Simulation summary

Crystal	Symmetry	System	Theory	Outer atoms move out from slab middle (Nb) [Å]
Nb5Ge3	I4/mcm	(101) surface, ending in Nb over Ge	r2SCAN	-0.39